Computed values

With r2SCAN+rVV10, we obtain for a bilayer of α-In2Se3-type Ga2S3 (fourfold side down) with its upper layer shifted 7/12 of the cell's long diagonal from AbBcA AbBcA stacking (sites lettered from the bottom, anions in capitals, AbBcA BcCaB is at 1/3) (remark: not checked against measurements) an energy relative to AbBcA BcCaB stacking of 8.22 meV per unit cell, an interlayer distance between facing atomic planes of 3.232 Å and a ΔV (top vacuum − bottom vacuum) of -3155.7 mV.

With r2SCAN+rVV10, we obtain for a bilayer of α-In2Se3-type Ga2Se3 (fourfold side down) with its upper layer shifted 7/12 of the cell's long diagonal from AbBcA AbBcA stacking (sites lettered from the bottom, anions in capitals, AbBcA BcCaB is at 1/3) (remark: not checked against measurements) an energy relative to AbBcA BcCaB stacking of 11.07 meV per unit cell, an interlayer distance between facing atomic planes of 3.339 Å and a ΔV (top vacuum − bottom vacuum) of -2494.6 mV.

With rev-vdW-DF2, we obtain for a bilayer of α-In2Se3 (fourfold side down) in AbBcA CaAbC stacking (sites lettered from the bottom, anions in capitals) (remark: not checked against measurements; rough, as the gap is nearly or fully closed; a layer's own planes slip at some shifts, so it may keep its form only by symmetry; sensitive to the choice of valence shells) an energy relative to AbBcA BcCaB stacking of 13.73 meV per unit cell and an interlayer distance between facing atomic planes of 3.052 Å.

Calculations on a bilayer of α-In2Se3-type In2S3 (fourfold side down) in AbBcA AbBcA stacking (sites lettered from the bottom, anions in capitals) with r2SCAN+rVV10 (remark: not checked against measurements; rough, as the gap is nearly or fully closed; a layer's own planes slip at some shifts, so it may keep its form only by symmetry) yield an energy relative to AbBcA BcCaB stacking of 88.58 meV per unit cell, an interlayer distance between facing atomic planes of 3.787 Å and a ΔV (top vacuum − bottom vacuum) of -3161.0 mV.